Calculated properties

[rev-vdW-DF2] the reaction COOH* → COH* + O* on Pt(111) (remark: not checked against measurements): reaction energy (each species adsorbed separately) = 0.58 eV
[r2SCAN] O-deficient site (V_O) with added F close to the a-HfO2/a-InGa3Zn2O8 interface, d_int = 1.4 Å (in a-InGa3Zn2O8, from interface #1) (remark: one site in one model; includes a wider rearrangement of the stack; a lower structure may be missing; not checked against measurements): binding energy (positive if bound) relative to interstitial F 5.4 Å into the amorphous InGa3Zn2O8 (Fermi level at the VBM of amorphous InGa3Zn2O8) = -0.91 eV, binding energy (positive if bound) relative to interstitial F 5.4 Å into the amorphous InGa3Zn2O8 (Fermi level at mid-gap of amorphous InGa3Zn2O8) = 0.53 eV, binding energy (positive if bound) relative to interstitial F 5.4 Å into the amorphous InGa3Zn2O8 (Fermi level at the CBM of amorphous InGa3Zn2O8) = 0.53 eV
[rev-vdW-DF2] surface reaction CH3OH(a) → CH3(a) + OH(a) over Ni-terminated Ni2Si(100) (δ phase, axes b < a < c): C-O distance in the transition state (breaking bond) = 1.91 Å, magnitude of the transition state's imaginary frequency (rigid slab) = 376 cm-1, net Bader charge on the adsorbate in the transition state = -0.33 e, zero-point correction to the forward barrier = -0.17 eV
[r2SCAN with semicore states] amorphous In-Ga oxide (In:Ga = 1:1), O atom (bonded to 2 In and 1 Ga at 1.83 to 2.12 Å), defect-free, quenched sample 1 (remark: such values missed their lab check; a learned potential made the glass): quadrupole coupling C_Q of ¹⁷O = 6.07 MHz
[r2SCAN+rVV10] non-crystalline GeS2, one He atom, at the migration bottleneck of one glass model, centred 2.38 Å from the nearest atom before gas insertion, tightest contact 2.63 Å from guest He to host S (remark: not checked against measurements; a learned potential made the glass; a lower path may be missing): barrier to permeation (highest point of the easiest path through the glass, relative to the free gas) = 0.21 eV, barrier to diffusion (highest point of the easiest path through the glass, relative to the lowest site) = 0.21 eV, zero-point correction to the barrier to permeation = 0.03 eV
[rev-vdW-DF2] CCHO/Mo(321) adsorption system (remark: this method missed its lab check): formation energy (against CH4(g), H2O(g) and H2(g)) = 0.77 eV
[r2SCAN+rVV10] AlN(10-10), with one NH2 on each top Al and one H on each top N, band of the less bonded N-H stretch of hydrogen-bonded NH2 bonded to Al (one mode per cell) at the reacting site after the step N-H* + SiMe3(NMe2) → N-SiMe3* + HNMe2, 0.9 nm² cell (remark: the product may have lower forms): harmonic wavenumber = 3590 cm-1, harmonic wavenumber with D in place of H = 2635 cm-1
[r2SCAN+rVV10] bare Ru(0001), reaction RuO4 → RuO3* + O* at a full inhibitor layer of 1,3-dimethylimidazol-2-ylidene (bound by IMe → C5H7N2* + ½ H2; 3.8 per nm²), 1.57 nm² cell (remark: not checked against measurements; from a constrained structure, not a true saddle; the inhibitors move aside, over an unknown barrier; the top may be a constrained point on the way into the layer): transition-state energy (relative to the separated reactants) = -2.52 eV, shift of the transition-state energy by the inhibitor (inhibited less uninhibited surface, each at its best site) = 2.74 eV
[rev-vdW-DF2] dissociation of CH3CHCHC* into CH2CHCHC* and H* on the Si-terminated TiSi(210) surface (lattice parameters b < c < a) (remark: this method missed its lab check): activation barrier from the adsorbed reactant = 0.94 eV
[rev-vdW-DF2] single Ru adatom on bare bixbyite In2O3(111), reactive adsorption included (remark: the same calculation in r2SCAN+rVV10 missed its lab check; it reacts with the surface, and a lower structure may well be missing): binding energy against the free atom (positive if bound) = 4.33 eV
[r2SCAN-D4//ωB97X-D3(BJ)] gas-phase dissociative electron attachment e⁻ + GaMe2(nPr) → GaMe2⁻ + nPr (remark: not checked against measurements): thermochemical threshold energy at 0 K = 1.90 eV
[PBEsol] polar Pca2₁ phase of HfO2 with 6.25 cat.% Pb and compensating vacancies on 3.12% of O sites, zero external stress, one Hf30Pb2O62 SQS supercell, one domain, index 1 for the long axis and 3 for the polar axis, pointing along P relative to fluorite (remark: not checked against measurements): piezoelectric constant d33 = -1.8 pm/V, piezoelectric constant d31 = -3.0 pm/V, piezoelectric constant d32 = -2.9 pm/V, piezoelectric constant d15 = -2.9 pm/V, piezoelectric constant d24 = 6.9 pm/V, piezoelectric constant d33,f of a clamped film (along c) = -3.64 pm/V
[scalar-relativistic ωB97M-V] an isolated pair of neutral K and Ga atoms, lowest electronic state found, relative to the separate atoms (remark: not checked against measurements): interaction energy (1.1 Å apart) = 65.15 eV, interaction energy (1.2 Å apart) = 44.20 eV, interaction energy (1.3 Å apart) = 30.22 eV, interaction energy (1.4 Å apart) = 20.92 eV, interaction energy (1.5 Å apart) = 14.68 eV, interaction energy (1.6 Å apart) = 10.45 eV
[ωB97X-D3(BJ)] gaseous B2Br4, name: diboron tetrabromide: zero-point energy = 0.309 eV, lowest harmonic wavenumber = 16 cm-1, highest harmonic wavenumber = 1136 cm-1
[HSE06 on r2SCAN+rVV10 geometries] H in place of O at the 180° domain wall on (100) in polar orthorhombic (Pca21) Hf0.5Zr0.5O2, with the tetragonal pattern reversed and the polar layers in register, cations ordered in planes that alternate along c, charge +1, defect at (0.25, 0.75, 0.25) of the non-polar parent's cell, 3-fold O site, one defect per 51 Å² of wall (remark: not checked against measurements; the two domains differ here, though by symmetry they shouldn't; the wall doesn't stay at some places; the wall slides freely from some places; uncorrected for its images' field, which can attract the wall): binding energy to the wall (positive if they attract) = 0.407 eV
[PBE0-D3(BJ)//ωB97X-D3(BJ)] the gas-phase protolysis SiCl(CH3)3 + CH3OH → Si(CH3)3(OCH3) + HCl: reaction enthalpy at 298 K = 11.9 kJ/mol
[RPBE//rev-vdW-DF2] NiSi(010) surface step CNH2(ad) → CNH(ad) + H(ad) (Ni/Si-terminated, cell edges b < a < c) (remark: not checked against measurements): reaction energy (each species adsorbed separately) = 0.16 eV
[scalar-relativistic r2SCAN] free pair of neutral aluminum and bromine atoms, lowest-lying state found, taken as positive with the positive pole at Br: dipole moment (1.8 Å apart) = 1.44 D, dipole moment (2 Å apart) = 0.42 D
[PBE0-D3(BJ)//ωB97X-D3(BJ)] the gas-phase dissociation Si(OEt) → Si + OEt (remark: not checked against measurements; a structure keeps a stray imaginary mode): bond dissociation energy at 0 K = 4.37 eV
[optB88-vdW//r2SCAN+rVV10] Cu2O(100) with 5.6 bridging OH per nm² (a model of copper's native oxide), reaction O-[C6H11]* + HfCl4 → O-HfCl3* + [C6H11]Cl at a full inhibitor layer of 3-hexyne (bound by hexyne + H* → C6H11*; 2.8 per nm²), less one molecule per cell,, 1.43 nm² cell (remark: not checked against measurements; a higher saddle may lie on the way; a surface atom is drawn up, over an unknown barrier; an unconfirmed saddle; other bonds change too): transition-state energy (relative to the separated reactants) = 2.08 eV, activation barrier (from the adsorbed state) = 3.30 eV
[scalar-relativistic MP2] free pair of neutral yttrium and iridium atoms, zero of energy at infinitely separated atoms, lowest electronic state obtained (remark: not checked against measurements; less sure, as one determinant describes the pair poorly): interaction energy (0.8 Å apart) = 633.2 eV
[transition-state theory on r2SCAN+rVV10 with PBEsol's prefactor] single Mo adatom on Co-substituted W(110) (Co in 1/4 of the top layer) (remark: not checked against measurements; the added element's arrangement is assumed): rate per path of hopping in the easiest direction (25 °C) = 9.3e-06 s⁻¹, rate per path of hopping in the easiest direction (100 °C) = 0.031 s⁻¹, rate per path of hopping in the easiest direction (250 °C) = 320 s⁻¹, rate per path of hopping in the easiest direction (400 °C) = 54000 s⁻¹
[PBEsol] OH-covered monoclinic HfO2(-111) (2.3 terminal OH nm⁻², 2.3 bridging OH nm⁻²), band of the bend of OH bonded to two Hf (the lower in wavenumber of 2 such; 3 modes per cell), cell covering 1.3 square nanometres (remark: not checked against measurements): infrared intensity (per cell, field normal to the surface) = 78 km/mol
[B2GP-PLYP-D3(BJ)//ωB97X-D3(BJ)] dissociative attachment process e + SiHFBr → Br⁻ + SiHF in the gas phase (remark: not checked against measurements): thermochemical threshold energy at 0 K = -0.53 eV